We ran PBE+U on NaTlCr4O8 (space group Pmmn, orthorhombic) and found that its net magnetic moment is 0.0 μB/atom. We ran GGA-PBEsol on Ag2Ni3SbO8 (space group R-3m) (at 8 GPa) and found that its net magnetic moment is 0.2 μB/atom. We ran vdW-DF on gamma′-trinickel aluminide (remark: doubtful: the smearing may have much effect on the result) and found that its net magnetic moment is 0.1 μB/atom. Measurements on it find a saturation moment per atom of 0.0563 μB (magnetization measurement). We ran r²SCAN+rVV10 on Li2OsFeN6 (space group R-3, rhombohedral) (at 4 GPa) and found that its net magnetic moment is 0.0 μB/atom. We ran SCAN on Na2CuF4 (space group P21/c, monoclinic) and found that its net magnetic moment is 0.1 μB/atom. We ran GGA-PBE on TiCoGe (space group P-62m, hexagonal) (biaxially strained by +2.4% in the (11-20) plane) and found that its net magnetic moment is 0.1 μB/atom. When SrCaRu2O6 (space group Imm2, orthorhombic) is calculated with r²SCAN, the net magnetic moment is 0.4 μB/atom. When Co (space group Fm-3m) is calculated with LDA, the net magnetic moment is 1.6 μB/atom. In experiments on Co (Fm-3m), the saturation moment per atom is 1.8 μB (fcc). We ran LDA on VSnS2Se2 (space group P3m1, trigonal) and found that its net magnetic moment is 0.2 μB/atom. We ran GGA-PBE on Ta4Nb2Ni7 (space group R-3m, rhombohedral) and found that its net magnetic moment is 0.0 μB/atom. When MgCr4Te8 (space group R-3m, rhombohedral) is calculated with GGA-PBE, the net magnetic moment is 0.8 μB/atom. When RuFe (space group Cmmm, orthorhombic) (at 8 GPa) is calculated with GGA-PBEsol, the net magnetic moment is 1.6 μB/atom.